First-principles data

formula  symmetry  system  functional  remark  result
gaseous HfFCl  -  name: chlorofluorohafnium  G0W0@ωB97X-D3(BJ)//ωB97X-D3(BJ)  not checked against measurements  vertical ionization energy from occupied level 7 (counted from the HOMO, degenerate levels as one) 35.5 eV
conversion of adsorbed RuCl2(CO)3 and adsorbed AlCl3 into adsorbed RuCl(CO)3 and adsorbed AlCl4 on Al/Ru-terminated RuAl(110)  -  -  harmonic transition-state theory on optB88-vdW//rev-vdW-DF2  the same calculation in rev-vdW-DF2 missed its lab check on barriers; a much lower path may exist  log10 of the site-normalized forward rate constant in s⁻¹ at unit coverages, 200 °C -2.7; log10 of the site-normalized forward rate constant in s⁻¹ at unit coverages, 300 °C 0.0; log10 of the site-normalized forward rate constant in s⁻¹ at unit coverages, 400 °C 1.9; log₁₀(k_−1/s⁻¹), reverse step, per site with θ = 1 for each reacting adsorbate, T = 300 °C -1.3
BN  F-43m  Ni on B's site, neutral, 3 unpaired electrons  PBEsol (partly with r2SCAN force constants) + T-matrix  not checked against measurements; leaves out scattering by the defect's spin or reorientation; from a small supercell, whose images affect the defect strongly  lowest resonant phonon-scattering frequency, sharp or broad, from the scattering phase shifts 7.1 THz
third intermediate in the aqueous cleavage of the Si-N bond of Si(CH3)(NH2)2-NHSiH3 (a cluster model of SiCN) by HF with HCl  -  3 further explicit waters, etchant at 1 mol/L, its parts already together, associative path; at this point: adduct  ωB97M-V/SMD//B3LYP-D4  -  Si(central)–N(leaving) Wiberg index 0.46; intrinsic atomic orbital partial charge on the central silicon atom 1.72 e; IAO partial charge of the leaving nitrogen atom -0.95 e; Wiberg index of the Si–F bond just formed 0.57
HfZrO4  Pc  Sc on Hf's site next to a vacancy of O, polar orthorhombic phase, Hf and Zr in alternate (001) planes, charge +2, spin 1/2, on the O site with 2 Hf and 1 Zr at a mean 2.11 Å, about C1 symmetry, nucleus: Zr with 7 O at 2.09 to 2.22 Å, 2.17 Å from the atom with the most spin  HSE06 hybrid DFT  the isotropic part is numerically unsure by about 3 MHz; the isotropic part lacks core polarization  zirconium-91 principal hyperfine coupling (smallest in magnitude) 11.3 MHz; ⁹¹Zr principal hyperfine coupling constant of intermediate magnitude 11.7 MHz; ⁹¹Zr hyperfine interaction tensor eigenvalue of greatest magnitude 13.2 MHz
ZB gallium arsenide  -  hydrogen–boron defect pair (H_i–B_Ga), charge 0, spin 1/2, about C3v symmetry, nucleus: Ga with 4 As at 2.45 Å, 6.59 Å from the atom with the most spin, mean of 3 alike  r2SCAN on HSE06 geometries  the isotropic part lacks core polarization; in a test radical the isotropic part was over 25% off the all-electron value  Fermi contact term for ⁶⁹Ga 29.4 MHz; axial hyperfine coupling constant b of ⁶⁹Ga (with A∥ = a + 2b) 1.40 MHz
a Si dangling bond (backed by three O) with added O near the interface of SiO2 on Si0.75Ge0.25(110) strained to Si  -  4.3 Å into the amorphous SiO2 from interface 2  HSE06 hybrid DFT  one site in one model; one charge is only metastable; a lower structure may be missing; this method missed its lab check  thermodynamic charge-state transition energy (0/-1) from the valence band top of Si0.75Ge0.25 -0.27 eV
monoclinic (P21/c) Hf0.5Zr0.5O2 with Gd on 12.5% of the cation sites and F on 6.25% of the anion sites  -  stress-free, one quasi-random Hf14Zr14Gd4O60F4 cell  r2SCAN+rVV10  -  average dynamical charge of Gd, Born (transverse) 3.97 e; average dynamical charge of Hf, Born (transverse) 5.13 e; average dynamical charge of Zr, Born (transverse) 5.18 e; average dynamical charge of O, Born (transverse) -2.57 e; average dynamical charge of F, Born (transverse) -1.53 e
Mg-doped GaSb (F-43m, 5.5×10²⁰ cm⁻³, 3.12% of Ga sites substituted)  -  non-SOC calculation, ordered array of charge-neutral dopants, undoped r2SCAN+rVV10 cell parameters  TASK on r2SCAN geometries  the same calculation in HSE06 missed its lab check  calculated band gap change of the undoped host at the same hole concentration in a jellium background 0.001 eV; upward shift of the absorption onset energy (pristine host, same hole density, uniform neutralising background) 0.505 eV; m*h,opt of the undoped host at matched carrier density with jellium compensation 0.307 m_e; unscreened plasma energy of the undoped host at the same hole concentration with a jellium background 1.57 eV
α-quartz silica  P3221, No. 154  potassium–boron defect pair (K_i–B_Si), lowest-energy configuration for each charge state  HSEsol  depends on the cell's size; not checked against measurements  lowest principal elastic dipole moment at charge 0 (positive sign: defect expands the lattice) -1.6 eV; intermediate eigenvalue of the elastic dipole tensor in charge state 0 (positive for lattice expansion) 4.9 eV; largest eigenvalue of the defect force-dipole tensor at charge 0 (positive when the defect expands the lattice) 10.9 eV
cubic Y2O3  Ia-3  Si on Y's site, on the Y site with 6 O neighbours at a mean 2.28 Å, net spin 1 μB at charge +2 and 0 μB at charge +1  r2SCAN meta-GGA  the host also self-traps holes; from an extrapolated curve; such barriers missed their lab check, and real ones can be far lower  classical activation energy for hole capture at charge +1, from the CC diagram 0.19 eV; Marcus hole-capture barrier, q = +1 0.21 eV
amorphous indium gallium zinc oxide with an atomic ratio of In:Ga:Zn = 1:4:1  -  Ga atom (neighbours O at 1.82, 1.84, 1.84 and 1.84 Å; nearest metal In at 2.97 Å; 4.52 Å from the defect) at an O vacancy (charge +1; the missing O was bonded to 2 Ga and 1 Zn; nearest metals Ga at 1.7 Å, Zn at 1.7 Å, Ga at 2.9 Å, Ga at 3.1 Å and Ga at 3.3 Å)  LAK on r2SCAN geometries  a learned potential made the glass; this form is never the stable one in HSE06  s contribution to the local spin moment in the PAW sphere 0.003 electrons; p-orbital spin population in the atom's PAW sphere 0.003 electrons; local d spin magnetization in the PAW sphere 0.001 electrons
an N dangling bond (backed by two Si) with added H near the interface of Si3N4 on the polar faces of GaN  -  5.4 Å into the amorphous Si3N4 from interface 1, the Ga face, (0001), of GaN against Si3N4  r2SCAN meta-GGA  one site in one model; this method missed its lab check  N–H interatomic distance, q = 0 1.009 Å; ωe of the N-H stretch, charge state 0 3560 1/cm; anharmonic ν(N-H), q = 0 3405 1/cm; harmonic N–D stretching frequency, charge state 0 2601 1/cm; N-D local vibrational mode (LVM) frequency with anharmonic correction, charge state 0 2518 1/cm
second transition state (TS2) for breaking the Si-N bond of the Si3N4 model cluster Si(NHSiH3)2(NH2)-NHSiH3 with H2PO4⁻(aq)  -  3 further explicit waters, etchant at 1 mol/L, associative path; at this point: H transfer  ωB97M-V/SMD//B3LYP-D4  -  Si(central)–N(leaving) Wiberg index 0.58; intrinsic atomic orbital partial charge on the central silicon atom 1.71 e; IAO partial charge of the leaving nitrogen atom -1.06 e
isolated tantalum adatom on an unsupported 2H-MoS2 monolayer  -  -  dielectric-dependent range-separated hybrid r2SCAN  -  q_max (stable charge states) 1 e; lowest stable charge state -1 e
Ar segregated at the Σ9 (114)[1-10] symmetric tilt grain boundary in bcc Mo  -  A = 0.84 nm² per solute  r2SCAN meta-GGA  only its sign was checked against measurements  free-surface minus interface segregation energy per solute atom (Rice-Wang, negative = embrittling), with the most stable site on either fracture surface -5.92 eV; work of separation with solute minus that without, per area (solute at the most stable site of either fracture surface) -1.13 J m-2
the reaction SiHCl3* → SiCl3* + H* on Si-terminated MnP-type RhSi(011) (axes b < a < c) precovered with 3.8 CH2CHCH2 per nm²  -  1.58 nm² cell  r2SCAN+rVV10//rev-vdW-DF2  the same calculation in rev-vdW-DF2 missed its lab check on clean surfaces' barriers; the layer has a lower arrangement that the search missed; the layer rearranges into a higher form than its reference, and a lower one may exist; it binds differently on the clean surface; further bonds break past the saddle  ΔETS relative to the clean surface (gas-phase reference for both) 0.55 eV
non-crystalline Ga-Zn oxide of metal composition Ga:Zn = 5:1  -  Ga atom (bonded to 4 O; 3.68 Å from the defect) at an O vacancy (charge 0; the missing O was bonded to 3 Ga; nearest metals Ga at 1.5 Å, Ga at 1.7 Å, Ga at 2.4 Å, Ga at 3.1 Å and Ga at 3.4 Å)  r2SCAN meta-GGA  not checked against measurements; a learned potential made the glass; with the core hole its sign may differ  ΔEB(Ga 1s, initial state) with respect to the pristine-film Ga average 0.37 eV; ΔEB(Ga 1s, initial state) with respect to the same site in the defect-free cell 0.14 eV
one Cr atom on free-standing pristine monolayer 1H-MoS2, at 2% biaxial tension  -  at the transition state for passing through  r2SCAN+rVV10  -  energy required to deform the sheet 4.29 eV
zirconium silicate (ZrSiO4)  I41/amd, No. 141  vacancy–lanthanum defect pair (Va_O–La_Zr), charge +2, spin 1/2, about C1 symmetry, nucleus: Si with 4 O at 1.61 to 1.65 Å, 2.89 Å from the atom with the most spin  HSE06 hybrid DFT  the defect's images may have set the spin's place  local spin population from Voronoi analysis -0.004 electrons; atomic s spin population ρs (PAW sphere) -0.001 electrons; p-orbital spin population in the atom's PAW sphere -0.003 electrons
ordered In0.5Al0.5P  P-4m2, No. 115  gold substituting for aluminum (Au_Al)  r2SCAN meta-GGA  this charge state isn't settled  minimum Au–P interatomic distance in charge state -2 2.45 Å; displacement of Au from the lattice site in charge state -2 0.02 Å
clean wurtzite ZnO(10-10) surface  -  reaction AlMe2(OiPr) → AlMe(OiPr)* + Me* (dissociative adsorption), lateral cell area of 1.34 nm²  transition-state theory on ωB97M-V//r2SCAN+rVV10  r2SCAN+rVV10 missed its lab check on barriers  log10 k_ads→TS (k in s⁻¹) at 100 °C 9.2; log10 k_ads→TS (k in s⁻¹) at 200 °C 9.9; log10 k_ads→TS (k in s⁻¹) at 300 °C 10.3; log10 k_ads→TS (k in s⁻¹) at 400 °C 10.6
interstitial B at the (114)[1-10] symmetric tilt grain boundary in C11b MoSi2  -  A = 0.81 nm² per solute  r2SCAN meta-GGA  not checked against measurements  segregation energy of the most favorable segregation site, with respect to an interstitial site in bulk MoSi2 (negative for binding) -1.37 eV
sapphire (alumina)  -  vacancy–zinc defect pair (Va_Al–Zn_Al), lowest-energy configuration for each charge state  HSE06 hybrid DFT  the spin is unsure; not checked against measurements  relaxation volume ΔV_rel of the -1 charge state, Fermi energy at the valence band edge 9.3 Å3; V_rel (q = -1, EF = CBM) 1.1 Å3